Simulation summary

Within PBEsol, Ag4 Hf1 Mg1 (space group Cmmm, #65) (under 1.5 GPa) is found to have a lowest optical phonon at the zone centre (negative if imaginary) of 25.95 cm⁻¹. Within HISS, Au1 C1 Ti2 (space group P63/mmc, #194) is found to have a computed band gap of 0.00 eV. Ca2 K1 P2 Rb1 (space group P4mm, #99) was studied in PBEsol, where its lowest optical phonon at the zone centre (negative if imaginary) equals 50.75 cm⁻¹, its mean electronic relative permittivity equals 5.597 and its long-wavelength refractive index (mean over directions) equals 2.366. Within optPBE-vdW, Ag1 Au5 (space group P4/mmm, #123) is found to have a density of states within about 0.2 eV of the Fermi level of 0.303 states/eV per atom. Within evGW@r²SCAN, I1 O6 Pt1 Rb1 (space group P312, #149) (lattice fixed to that of KPtO6I) is found to have a computed band gap of 5.08 eV. K1 O6 Sc1 Zr2 (space group Imm2, #44) was studied in PBEsol, where its lowest optical phonon at the zone centre (negative if imaginary) equals -63.15 cm⁻¹, its mean electronic relative permittivity equals 4.846 and its long-wavelength refractive index (mean over directions) equals 2.201. Within r2SCAN, Be5 Cd1 Te6 (space group P31m, #157) is found to have a lowest optical phonon at the zone centre (negative if imaginary) of 56.71 cm⁻¹, a mean electronic relative permittivity of 7.009, a long-wavelength refractive index (mean over directions) of 2.647 and a birefringence (extraordinary less ordinary index) of 0.021. Br1 Sb1 Sr2 (space group I41/amd, #141) was studied in PET-OMAD-S (machine-learned potential), where its elastic constant C44 equals 13.27 GPa, its Poisson's ratio (Hill average) equals 0.217, its longitudinal speed of sound in a polycrystal equals 3.442 km/s, its transverse speed of sound in a polycrystal equals 2.069 km/s and its elastic Debye temperature equals 208.8 K. Cl2 Cs1 (space group I4/mmm, #139) (ε_[100] = -1%, uniaxial) was studied in r2SCAN, where its energy relative to the unstrained cell equals 0.137 meV/atom and its uniaxial stress, positive in tension equals -0.108 GPa. Au8 Si1 Sn1 (space group P-42m, #111) was studied in vdW-DF3-opt1, where its computed band gap equals 0.00 eV. Within HISS, Cd3 Hg3 Se5 Te1 (space group P3m1, #156) (under biaxial strain of -1% in the (10-10) plane) is found to have a volume of 29.3 Å³ per atom. Within r2SCAN, Cs3 F3 O3 W1 (space group R3, #146) is found to have a computed band gap of 5.06 eV.